Calculated properties

formula & case & theory & remark & result \\
\hline
the first transition state in the aqueous cleavage of the Si-O bond of Si(OSi(OH)3)F2-OSi(OH)3 (a cluster model of SiO2) by water & 3 further explicit waters, in pure water, associative path; at this point: Si-O forms & B3LYP-D4/C-PCM & - & Si-O distance (bond to the leaving group) 1.612 Å; magnitude of the imaginary frequency 174 cm-1; Si-O distance (forming bond) 2.273 Å; angle between the forming bond and the bond to the leaving group 86 degrees \\
third intermediate in the aqueous cleavage of the Si-O bond of Si(OSiH3)(OH)2-OSiH3 (a cluster model of SiO2) by HF with H3O⁺ & 3 further explicit waters, etchant at 1 mol/L, its parts already together, associative path; at this point: adduct & B3LYP-D4/C-PCM & - & Si-O distance (bond to the leaving group) 1.905 Å; Si-F distance (new bond) 1.689 Å; angle between the new bond and the bond to the leaving group 178 degrees \\
third transition state in the aqueous cleavage of the Si-O bond of Si(CH2NH2)(OH)2-OSiH3 (a cluster model of a low-k film or a silane's monolayer) by HF with H3O⁺ & 3 further explicit waters, etchant at 1 mol/L, its parts already together, associative path; at this point: Si-O breaks & B3LYP-D4/C-PCM & - & Si-O distance (bond to the leaving group) 2.261 Å; magnitude of the imaginary frequency 129 cm-1 \\
first TS of Si-O cleavage (SiO2 cluster model Si(OH)3-OSiH3, etching species F⁻, aqueous) & no further explicit waters, etchant at 1 mol/L, associative path; at this point: Si-F forms & B3LYP-D4/C-PCM & - & Si-O distance (bond to the leaving group) 1.649 Å; magnitude of the imaginary frequency 146 cm-1; Si-F distance (forming bond) 2.353 Å; angle between the forming bond and the bond to the leaving group 180 degrees \\
the intermediate in the aqueous cleavage of the Si-O bond of Si(OH)2-O in the ring Si(OH)2O(SiH2O) (a cluster model of strained SiO2) by F⁻ & 3 further explicit waters, etchant at 1 mol/L, associative path; at this point: adduct & B3LYP-D4/C-PCM & - & Si-O distance (bond to the leaving group) 1.867 Å; Si-F distance (new bond) 1.698 Å; angle between the new bond and the bond to the leaving group 172 degrees \\
transition state 2 for aqueous-phase rupture of the Si–O bond by H₂O with H3PO4 assistance in a Si(OH)3-OSiF3 cluster representing SiO2 & 3 further explicit waters, etchant at 1 mol/L, associative path; at this point: H transfer & B3LYP-D4/C-PCM & - & Si-O distance (bond to the leaving group) 1.780 Å; magnitude of the imaginary frequency 311 cm-1 \\
the third transition state in the aqueous cleavage of the Si-O bond of Si(OH)3-OGe(OH)3 (a cluster model of SiGe's oxide) by water & 3 further explicit waters, in pure water, associative path; at this point: H transfer & B3LYP-D4/C-PCM & - & Si-O distance (bond to the leaving group) 1.856 Å; magnitude of the imaginary frequency 540 cm-1 \\
fourth transition state in the aqueous cleavage of the Si-O bond of Si(OH)F2-OSiH3 (a cluster model of SiO2) by HF2⁻ with NH4⁺ & 3 further explicit waters, etchant at 1 mol/L, its parts already together, associative path; at this point: H transfer & B3LYP-D4/C-PCM & - & Si-O distance (bond to the leaving group) 1.862 Å; magnitude of the imaginary frequency 524 cm-1 \\
second intermediate in the aqueous cleavage of the Si-O bond of Si(OSiH3)2(CH3)-OSiH3 (a cluster model of a low-k organosilicate) by HF with HCl & 3 further explicit waters, etchant at 1 mol/L, its parts already together, associative path; at this point: adduct & B3LYP-D4/C-PCM & - & Si-O distance (bond to the leaving group) 2.038 Å; Si-F distance (new bond) 1.699 Å; angle between the new bond and the bond to the leaving group 175 degrees \\
second intermediate in the aqueous cleavage of the Si-O bond of Si(OPO(OH)2)(OSiH3)2-OSiH3 (a cluster model of SiO2) by acid hydrolysis with H3O⁺ & 3 further explicit waters, etchant at 1 mol/L, associative path; at this point: adduct & B3LYP-D4/C-PCM & - & Si-O distance (bond to the leaving group) 1.847 Å \\
prereaction complex for Si(OCH3)3(CH2CH2CH3)(g) + C6H5OH(g) → Si(OCH3)2(OC6H5)(CH2CH2CH3)(g) + CH3OH(g) & singlet; second reactant: a molecular model of a phenolic hydroxyl; surface modeled: an oxidised carbon mask, or a resist & ωB97X-D3(BJ) & - & Si-O distance (bond that the reaction breaks) 1.66 Å; Si-O Mayer bond order (bond that the reaction breaks) 1.06; H-O distance (bond that the reaction breaks) 0.98 Å; H-O Mayer bond order (bond that the reaction breaks) 0.93; Si-O distance (bond that the reaction forms) 3.58 Å; Si-O Mayer bond order (bond that the reaction forms) 0.03 \\
the first transition state in the aqueous cleavage of the Si-O bond of Si(OH)3-OAl(OH)2(H2O) (a cluster model of a silicate of Al) by acid hydrolysis with H3O⁺ & 3 further explicit waters, etchant at 1 mol/L, associative path; at this point: Si-O forms and 2 H transfers & B3LYP-D4/C-PCM & - & Si-O distance (bond to the leaving group) 1.733 Å; magnitude of the imaginary frequency 126 cm-1; Si-O distance (forming bond) 2.268 Å; angle between the forming bond and the bond to the leaving group 177 degrees \\
third transition state in the aqueous cleavage of the Si-O bond of Si(OH)2-O in the ring Si(OH)2O(Si(OH)2O)3 (a cluster model of SiO2) by water & 3 further explicit waters, in pure water, associative path; at this point: H transfer & B3LYP-D4/C-PCM & - & Si-O distance (bond to the leaving group) 1.865 Å; magnitude of the imaginary frequency 407 cm-1 \\
first intermediate in the aqueous cleavage of the Si-O bond of Si(OH)2F-OSiH3 (a cluster model of SiO2) by water (helped by NH4⁺) & 3 further explicit waters, etchant at 1 mol/L, associative path; at this point: adduct & B3LYP-D4/C-PCM & - & Si-O distance (bond to the leaving group) 1.650 Å \\
fifth transition state in the aqueous cleavage of the Si-O bond of Si(OH)3-OAl(OH)3⁻ (a cluster model of a silicate of Al) by HF with H3O⁺ & 3 further explicit waters, etchant at 1 mol/L, its parts already together, associative path; at this point: Si-O breaks & B3LYP-D4/C-PCM & - & Si-O distance (bond to the leaving group) 2.257 Å; magnitude of the imaginary frequency 142 cm-1 \\
transition state of the gas-phase reaction Al(CH3CH(CH3)O)(CH3)2 + Si(OH)3(Si(OH)3) → Al(Si(OH)3)(CH3)2 + Si(OH)3(OCH(CH3)2) & singlet path, step 1 of 2; second reactant: a molecular model of an oxygen vacancy, which is an Si-Si bond; surface modeled: silica & ωB97X-D3(BJ) & another of the model's groups binds in the highest saddle, which may lie too low & Si-O distance (bond that the reaction forms) 1.72 Å; Si-O Mayer bond order (bond that the reaction forms) 0.85 \\
intermediate of the gas-phase reaction Hf(CH3O)(MeCp)2(CH3) + cyclo[NHSiH2NHSiH2] → Hf(NHSiH2NHSiH2OCH3)(MeCp)2(CH3) & singlet, with both the old and the new bonds; second reactant: a molecular model of a silazane ring of two Si; surface modeled: silicon nitride & ωB97X-D3(BJ) & - & Si-O distance (bond that the reaction forms) 1.74 Å; Si-O Mayer bond order (bond that the reaction forms) 0.77 \\
gas-phase reaction SiCl(CH3)3 + HOSiH2OSiH2OH → Si(CH3)3(OSiH2OSiH2OH) + HCl & second reactant: a molecular model of a pair of neighbouring silanols; surface modeled: silica & ωB97X-D3(BJ) & - & Si-O distance (new bond in the first product) 1.66 Å; Si-O Mayer bond order (new bond in the first product) 1.02; Hirshfeld charge on the Si at the reaction site in the first product 0.45 e; H-Cl distance (new bond in the second product) 1.28 Å; H-Cl Mayer bond order (new bond in the second product) 0.99 \\
transition state of the gas-phase silylation Ni(acac)2 + Si2H6 → Ni(SiH3)(acac) + SiH3OC(CH3)(CHC(CH3)(O)) & triplet path; acac: acetylacetonate & ωB97X-D3(BJ) & - & Si-O distance (forming bond) 1.83 Å; Si-O Mayer bond order (forming bond) 0.61 \\
first transition state in the aqueous cleavage of the Si-O bond of SiF3-OSO2OH (a cluster model of SiO2 in sulfuric acid) by HF with H3O⁺ & 3 further explicit waters, etchant at 1 mol/L, its parts already together, associative path; at this point: Si-F forms and H transfer & B3LYP-D4/C-PCM & - & Si-O distance (bond to the leaving group) 1.633 Å; magnitude of the imaginary frequency 216 cm-1; Si-F distance (forming bond) 2.306 Å; angle between the forming bond and the bond to the leaving group 79 degrees \\
second transition state in the aqueous cleavage of the Si-O bond of Si(CH=CH2)(OH)2-OSiH3 (a cluster model of a low-k film or a silane's monolayer) by HF & 3 further explicit waters, etchant at 1 mol/L, associative path; at this point: H transfer & B3LYP-D4/C-PCM & - & Si-O distance (bond to the leaving group) 1.862 Å; magnitude of the imaginary frequency 532 cm-1 \\
Si(OSiH3)2(CH3)-OSiH3 dissolved in water & bond at the dash intact, prior to any attack & B3LYP-D4/C-PCM & - & Si-O distance (bond to the leaving group) 1.637 Å \\
intermediate in the aqueous cleavage of the Si-O bond of Si(OH)3-OSiH3 (a cluster model of SiO2) by acid hydrolysis with H3O⁺ & 1 further explicit water, etchant at 1 mol/L, associative path; at this point: adduct & B3LYP-D4/C-PCM & - & Si-O distance (bond to the leaving group) 1.810 Å \\
reaction intermediate for Si–O bond cleavage by F⁻ in Si(OSiH3)2Cl-OSiH3 (SiO2 cluster model) in aqueous solution & 3 further explicit waters, etchant at 1 mol/L, associative path; at this point: adduct & B3LYP-D4/C-PCM & - & Si-O distance (bond to the leaving group) 1.633 Å; Si-F distance (new bond) 1.728 Å; angle between the new bond and the bond to the leaving group 92 degrees \\
fifth transition state in the aqueous cleavage of the Si-O bond of Si(OSi(OH)3)F2-OSi(OH)3 (a cluster model of SiO2) by F⁻ & 3 further explicit waters, etchant at 1 mol/L, associative path; at this point: Si-O breaks & B3LYP-D4/C-PCM & - & Si-O distance (bond to the leaving group) 2.367 Å; magnitude of the imaginary frequency 44 cm-1 \\
the third intermediate in the aqueous cleavage of the Si-O bond of Si(NH2)2(OH)-OSiH3 (a cluster model of silicon oxynitride) by HF with H3O⁺ & 3 further explicit waters, etchant at 1 mol/L, its parts already together, associative path; at this point: adduct & B3LYP-D4/C-PCM & - & Si-O distance (bond to the leaving group) 1.714 Å; Si-F distance (new bond) 1.701 Å; angle between the new bond and the bond to the leaving group 93 degrees \\
transition state 2 for aqueous-phase rupture of the Si–O bond by H₂O with HF assistance in a Si(OH)3-OSiH3 cluster representing SiO2 & 3 further explicit waters, etchant at 1 mol/L, associative path; at this point: H transfer & B3LYP-D4/C-PCM & - & Si-O distance (bond to the leaving group) 1.664 Å; magnitude of the imaginary frequency 353 cm-1 \\
gas-phase reaction Si(CH3)3(OCH3) + SiH3OH → Si(CH3)3(OSiH3) + CH3OH & second reactant: a molecular model of a lone silanol, in its smallest model; surface modeled: silica & ωB97X-D3(BJ) & - & Si-O distance (reacting bond in the first reactant) 1.66 Å; Si-O Mayer bond order (reacting bond in the first reactant) 1.12; Hirshfeld charge on the Si in the first reactant 0.43 e; H-O distance (reacting bond in the second reactant) 0.96 Å; H-O Mayer bond order (reacting bond in the second reactant) 0.94 \\
second transition state in the aqueous cleavage of the Si-O bond of SiF3-OSiH3 (a cluster model of SiO2) by water (helped by H2PO4⁻) & 3 further explicit waters, etchant at 1 mol/L, associative path; at this point: 2 H transfers & B3LYP-D4/C-PCM & - & Si-O distance (bond to the leaving group) 1.647 Å; magnitude of the imaginary frequency 456 cm-1 \\
second intermediate in the aqueous cleavage of the Si-O bond of Si(OH)2F-OSiH3 (a cluster model of SiO2) by water (helped by NH4⁺) & 3 further explicit waters, etchant at 1 mol/L, associative path; at this point: adduct & B3LYP-D4/C-PCM & - & Si-O distance (bond to the leaving group) 1.682 Å \\